Simulation summary

r²SCAN+rVV10 run on bilayer of WSiGeN4 (N-Ge-N-W-N-Si-N from the bottom) on WSi2N4 in AbBcBbA CaAbAaC stacking, stacking listed bottom to top, anions in uppercase, layers strained to a common in-plane lattice constant (remark: not checked against measurements) finished: valence band maximum relative to the vacuum above (at Γ) = -4.665 eV, share of the valence band maximum on layer 1 from the bottom = 98 %, share of the valence band maximum on layer 2 from the bottom = 2 %, conduction band minimum relative to the vacuum above (at K) = -3.102 eV, share of the conduction band minimum on layer 1 from the bottom = 0.00 %, share of the conduction band minimum on layer 2 from the bottom = 100 %
rev-vdW-DF2 run on antiparallel bilayer MgBr2 with AbC AcB stacking, atomic planes listed from the bottom, A/B/C for anions and a/b/c for cations (remark: not checked against measurements) finished: valence band maximum relative to the vacuum above = -7.488 eV, conduction band minimum relative to the vacuum above = -2.945 eV